{"compound": "OCHNCHO(ads) → OCHNCO(ads) + H(ads) on the Cu(111) surface", "method": "r2SCAN+rVV10//rev-vdW-DF2", "remark": "the same calculation in rev-vdW-DF2 missed its lab check", "forward activation barrier from the adsorbed reactant [eV]": 1.44}
{"compound": "Rh (fcc)/CuAl (C2/m) interface in the (111)/(010) orientation", "system": "listed from the bottom up, matched at 11:1 surface cells, strained by up to 2.4%, each crystal's close-packed rows turned from the last one's by 5°", "method": "r2SCAN meta-GGA", "remark": "this method missed its lab check; an idealized interface; it has moments that may be an artifact; a lower structure may exist", "W_ad of the Rh/CuAl interface with Rh below [J/m2]": 4.19}
{"compound": "Si-terminated TaSi2(10-12) with an adsorbed I atom", "method": "rev-vdW-DF2", "remark": "this method missed its lab check on binding energies; the surface itself rearranges", "harmonic ΔG_ads at 200 °C, 10 Pa [eV]": -1.76, "harmonic ΔG_ads at 300 °C, 10 Pa [eV]": -1.55, "harmonic ΔG_ads at 400 °C, 10 Pa [eV]": -1.34}
{"compound": "N_Si defect in the topmost plane of the Si-terminated (011) surface of PtSi", "system": "axes b < a < c, N relaxes off the site", "method": "r2SCAN+rVV10 on rescaled rev-vdW-DF2 geometries", "remark": "the same calculation in rev-vdW-DF2 missed its lab check on pure metals", "E_subst for N replacing Si, with μ(N) = E(NH3, gas) − (3/2)E(H2, gas) and μ(Si) = E(solid Si) per atom [eV]": 3.01}
{"compound": "rutile (001) TiO2/GeO2 SL", "system": "5 and 1 cation planes in turn, stress-free, space group C2/m, the ideal rutile cell's axes a ≤ b, single domain at 0 K and fixed strain", "method": "r2SCAN+rVV10 with PBEsol's Born charges and ε∞", "remark": "this method missed its lab check; undoped rutile TiO2 comes out much too soft", "smallest eigenvalue of the static dielectric tensor": 128, "intermediate principal static relative permittivity": 131, "largest principal component of the total (electronic + ionic) static dielectric tensor": 162}
{"compound": "amorphous SiO2 with 4.1 OH per nm²", "system": "N atom (in a molecule with no bond to the surface; bonded to 3 C; accepting an H bond from O) of intact adsorbed NEt3, coverage 0.69 per nm²", "method": "r2SCAN ΔSCF on r2SCAN+rVV10 geometries", "remark": "not checked against measurements; one small patch, and a learned potential made the glass; the surface is metastable, as it has a lower form; at best metastable, as a reacted form is lower", "core-level N 1s binding-energy shift (relative to N bonded to 3 C in gaseous NEt3) [eV]": 0.65, "initial-state part of the N 1s shift (relative to N bonded to 3 C in gaseous NEt3) [eV]": 1.37, "final-state (screening) part of the N 1s shift (relative to N bonded to 3 C in gaseous NEt3) [eV]": -0.72}
{"compound": "zinc-blende InAs", "space_group": "F-43m, No. 216", "system": "Al replacing In (AlIn), neutral", "method": "GGA-PBEsol", "remark": "the host's gap nearly or wholly closes in this functional", "Al–As bond-stretching force constant (4 nearest As neighbours) [eV/Å²]": 4.8}
{"compound": "amorphous InGaZnO4 with a low mass density of 5.24 g cm⁻³", "system": "O atom (neighbours Ga at 1.82 Å (which has 3 O), Zn at 1.92 Å (4 O), Ga at 1.95 Å (5 O); 2.71 Å from the defect) at interstitial H (charge -1; as H on metal; nearest metals Ga at 1.6 Å, Zn at 1.8 Å, Ga at 3.0 Å, Zn at 3.2 Å and Ga at 3.3 Å)", "method": "LAK ΔSCF on r2SCAN geometries", "remark": "not checked against measurements; a learned potential made the glass; usually not the lowest form at this charge; without the cell's charged background, about 0.2 eV higher per unit of positive charge", "O 1s core-level shift (CLS) from the mean O binding energy in the pristine film [eV]": -0.06}
{"compound": "gas-phase Cu(O2CH)2 fragmentation yielding Cu(O2CH) and O2CH", "method": "PBE0-D3(BJ)//ωB97X-D3(BJ)", "remark": "not checked against measurements", "dissociation energy at 0 K [eV]": 3.55}
{"compound": "diamond cubic Si", "space_group": "Fd-3m", "system": "interstitial W, charge +1, spin 1/2, about C3v symmetry, nucleus: Si with 4 Si at 2.34 to 2.35 Å, 4.84 Å from the atom with the most spin", "method": "DD-PBE0 on HSE06 geometries", "remark": "sensitive to the k-mesh; rough, as it's sensitive to the k-mesh; the isotropic part lacks core polarization", "isotropic HFCC of ²⁹Si [MHz]": -35.8, "silicon-29 dipolar hyperfine coupling constant (A∥ − A_iso)/2 [MHz]": -7.68}
{"compound": "aqueous complexation reaction [FeCl(H2O)5]⁺ + Cl⁻ = [FeCl2(H2O)4]⁰ + H2O", "method": "LC-ωPBE-D3(BJ)/SMD//B3LYP-D4 with no outer waters", "remark": "the same calculation in ωB97M-V/SMD missed its lab check; the method's mean absolute error on like measurements is 8.8 log units", "log K for binding at 25 °C": 5.7}
{"compound": "Al(C2H5)3I/Al3Sc(111) with mixed Al/Sc termination", "method": "optB88-vdW//rev-vdW-DF2", "remark": "the same calculation in rev-vdW-DF2 missed its lab check", "energy of formation from Al(s), CH4(g), HI(g) and H2(g) [eV]": 1.09}
{"compound": "substitutional Mo on one Si site 1.4 Å below the Si-terminated NiSi2(111) surface", "method": "RPBE on rescaled rev-vdW-DF2 geometries", "remark": "the same calculation in rev-vdW-DF2 missed its lab check on pure metals", "energy to replace one silicon atom with molybdenum using the elemental solids as reservoirs [eV]": 1.22, "segregation energy relative to the equivalent site 4.6 Å below the surface (negative if this site is favored) [eV]": 0.55}
{"compound": "gaseous GeBr2", "system": "name: dibromogermylene", "method": "ωB97M-V without VV10//ωB97X-D3(BJ)", "remark": "not checked against measurements", "average static electronic dipole polarizability [Å3]": 11.5}
{"compound": "a-GaZnO (Ga:Zn = 5:1)", "system": "O atom (bonded to 3 Ga; 3.39 Å from the defect) (the higher in shift of 2 such) at an O vacancy (charge +2; the missing O was bonded to 2 Ga and 1 Zn; nearest metals Ga at 2.0 Å, Zn at 2.4 Å, Ga at 2.9 Å, Ga at 3.0 Å and Ga at 3.1 Å)", "method": "r2SCAN meta-GGA", "remark": "not checked against measurements; a learned potential made the glass; includes a lasting rearrangement of the glass; without the cell's charged background, about 0.2 eV higher per unit of positive charge; with the core hole its sign may differ", "O 1s binding energy shift in the initial-state approximation, relative to the O mean in the pristine film [eV]": 0.74, "initial-state ΔBE(O 1s) vs. the same atom without the defect [eV]": 0.08}
{"compound": "bare Ge(001)-2×1 surface", "system": "reaction Si2H6(g) → SiH3* + SiH3* (dissociative adsorption; the two halves go to the two atoms of one dimer) at whichever two nearby dimer atoms give the lowest path (bare Ge and bare Ge), 2.56 nm² cell", "method": "r2SCAN+rVV10", "ZPE correction to the activation barrier, relative to the adsorbed state [eV]": -0.07, "ZPE(TS) − ZPE(separated reactants) [eV]": -0.05, "ZPE shift of the initial-state adsorption energy (before reaction) [eV]": 0.02, "ZPE correction to the reaction energy, separated reactants → product [eV]": 0.04}
{"compound": "reaction Ir(CH2CHCHCH2)(Cp)* → Ir(CH2CHCHCH2)* + (Cp)* on Ir(111)", "method": "rev-vdW-DF2", "remark": "this method missed its lab check; the saddle is mainly another motion than the bond's breaking", "forward activation barrier from the adsorbed reactant [eV]": 0.68, "transition-state level on the energy profile, with the gas-phase reactant as zero [eV]": -0.33}
{"compound": "bare (111) face of platinum", "system": "reaction HfCl4 → HfCl3* + Cl*, 1.07 nm² cell", "method": "r2SCAN+rVV10", "remark": "not checked against measurements; its electronic state is in doubt", "energy of the adsorbed products relative to the separated reactants [eV]": -1.99}
{"compound": "gas-phase reaction ZnH(OiPr) → Zn(OiPr) + H", "method": "r2SCAN-D4//PBE0-D3(BJ)", "bond dissociation energy at 298 K (as an enthalpy) [kJ mol⁻¹]": 330.7}
{"compound": "neon–antimony neutral-atom pair in isolation", "system": "lowest electronic state found, positive if the Sb end is positive", "method": "scalar-relativistic r2SCAN", "dipole at 0.5 Å internuclear separation [D]": 1.56, "dipole at 0.6 Å internuclear separation [D]": 1.93, "dipole at 0.7 Å internuclear separation [D]": -0.18, "dipole at 0.8 Å internuclear separation [D]": -3.42, "dipole at 0.9 Å internuclear separation [D]": -4.45, "dipole at 1 Å internuclear separation [D]": -3.97}
{"compound": "dissociation of adsorbed SiH3F into SiH2F* and H* on Si-terminated C54 TiSi2(111)", "method": "rev-vdW-DF2", "remark": "DFT didn't follow the whole path; the saddle is mainly another motion than the bond's breaking", "d_TS(Si-H), breaking bond [angstrom]": 1.57, "imaginary frequency of the transition state (magnitude, rigid slab) [cm^-1]": 124, "net QTAIM charge on the adsorbate in the transition state [e]": -0.18, "zero-point vibrational energy correction to the forward reaction barrier [eV]": 0.01}
{"compound": "the aqueous cleavage of the Si-O bond of SiF3-OH by acid hydrolysis with H3O⁺", "system": "3 further explicit waters, etchant at 1 mol/L, associative path", "method": "PBE0-D3(BJ)/SMD//B3LYP-D4", "remark": "this method missed its lab check; the change with temperature is unreliable; probably too high, as the hydronium must stay beside the bond", "log10(k_Eyring/s⁻¹) per bond at 80 °C with 1 mol/L etchant": 1.2, "log10(k_Eyring/s⁻¹) per bond at 160 °C with 1 mol/L etchant": 1.2}
{"compound": "gas-phase dissociative electron attachment e⁻ + AlMe2(SiMe3) → AlMe(SiMe3) + CH3⁻", "method": "PBE0-D3(BJ)//ωB97X-D3(BJ)", "remark": "not checked against measurements", "thermodynamic threshold (T = 0 K) [eV]": 3.34}
{"compound": "WAl4", "space_group": "Cm, No. 8", "system": "r2SCAN structure, axes c < a < b", "method": "GGA-PBEsol", "average carrier speed at the Fermi level [×10⁵ m/s]": 3.21}
{"compound": "amorphous indium gallium zinc oxide with an atomic ratio of In:Ga:Zn = 2:1:2", "system": "Zn atom (bonded to 5 O; 3.85 Å from the defect) at an O vacancy (charge +2; the missing O was bonded to 1 In, 1 Ga and 1 Zn; nearest metals Zn at 2.3 Å, Ga at 2.7 Å, In at 3.0 Å, In at 3.1 Å and Ga at 3.4 Å)", "method": "HSE06 on r2SCAN geometries", "remark": "such values missed their lab check; a learned potential made the glass", "⁶⁷Zn quadrupolar coupling constant C_Q [MHz]": -23.4}
{"compound": "gas-phase dissociation AlCl(NHMe) → AlCl + NHMe", "method": "CCSD(T)//ωB97X-D3(BJ)", "remark": "not checked against measurements", "dissociation energy at 0 K [eV]": 2.18}
{"compound": "Ru(0001)-(2×2) with 0.25 ML of O in hcp sites", "system": "C atom (in CH3O3S; bonded to 3 H and S) of reacted MeSO3H (split into CH3O3S (on Ru) and H (on O)), coverage 0.99 per nm²", "method": "PBEsol ΔSCF on r2SCAN+rVV10 geometries", "remark": "its lab check passed, but had no case like this; other products may be lower; the hole is probably overscreened in this small cell", "C 1s binding energy (referenced to the Fermi level, calibrated to one measured line) [eV]": 286.32}
{"compound": "Al7BN8", "space_group": "Cm, No. 8", "system": "Ga replacing Al (GaAl), an ordered alloy, on the 4b site with 4 N neighbours at a mean 1.90 Å", "method": "r2SCAN meta-GGA", "minimum Ga–N interatomic distance in charge state +2 [angstrom]": 1.84, "off-center displacement of Ga (charge state +2) [angstrom]": 0.19, "minimum Ga–N interatomic distance in charge state +1 [angstrom]": 1.89, "off-center displacement of Ga (charge state +1) [angstrom]": 0.12, "minimum Ga–N interatomic distance in charge state 0 [angstrom]": 1.90, "off-center displacement of Ga (charge state 0) [angstrom]": 0.01}
{"compound": "Pca2_1 ZrO2 (100) slab in vacuum (6 cation layers)", "system": "polar axis c, with 2 NH3 taken up on each face per 26 Å² cell", "method": "r2SCAN+rVV10", "remark": "not checked against measurements", "fraction of the bulk polar displacement present at the slab centre, along the bulk polar direction [%]": 84, "absolute in-plane polar displacement of the cations with respect to the anions at mid-film [angstrom]": 0.243, "mid-film cation–anion polar displacement (out-of-plane magnitude) [angstrom]": 0.000}
{"compound": "gaseous HfMeF2⁻", "system": "anion of: difluoro(methyl)hafnium", "method": "ωB97M-V//ωB97X-D3(BJ)", "spin multiplicity of the ground state": 1}
{"compound": "body-centered cubic Mo", "system": "Sn–vacancy defect pair (SnMo–VMo), in the lowest form on its migration path", "method": "r2SCAN meta-GGA", "remark": "the same calculation in PBEsol missed its lab check", "minimum principal component of the elastic dipole tensor (positive = expansive) [eV]": -6.7, "intermediate eigenvalue of the elastic dipole tensor (positive for lattice expansion) [eV]": -1.6, "largest eigenvalue of the defect force-dipole tensor (positive when the defect expands the lattice) [eV]": -1.6}
{"compound": "bare WC(0001), ending in W", "system": "reaction Ru(EtCp)2 → C14H17Ru* + H* (by C-H scission; Ru(EtCp)2 = bis(ethylcyclopentadienyl)ruthenium) at a full inhibitor layer of aniline (bound by aniline → C6H6N* + ½ H2; 3.4 per nm²), 0.88 nm² cell, gas at 10 Pa", "method": "transition-state theory on rev-vdW-DF2//r2SCAN+rVV10", "remark": "not checked against measurements; an unconfirmed saddle; assumes that the H is carried off; crowded by its periodic images; other bonds change too; with estimated vibrations", "base-10 logarithm of the per-site net rate in s⁻¹ at 150 °C, assuming no competing reactions": -6.5, "base-10 logarithm of the per-site net rate in s⁻¹ at 250 °C, assuming no competing reactions": -5.5, "base-10 logarithm of the per-site net rate in s⁻¹ at 350 °C, assuming no competing reactions": -4.7}